[DFT-PBEsol] CoNiSi2 in Pmm2, #25, -1% [001] uniaxial strain: D(E) averaged from about 0.2 eV below to about 0.2 eV above E_F = 0.402 states/eV per atom, avg. Fermi velocity v_F = 3.712 10⁵ m/s, spin polarisation in the vicinity of the Fermi level = -22.36 %, highest spin moment of any atom = 0.277 μ_B, energy difference ΔE with respect to the unstrained lattice = 1.260 meV per atom, uniaxial stress (tension positive) = -3.575 GPa
[PBE+U] CdV3O7 in R-3, #148: unit cell dimension a = 7.873 angstrom, unit-cell parameter c = 16.24 angstrom